the (110) Ti2NbN3 surface in I4/mmm (d_slab = 4.3 Å) was studied in PBEsol, where its work function Φ equals 2.91 eV.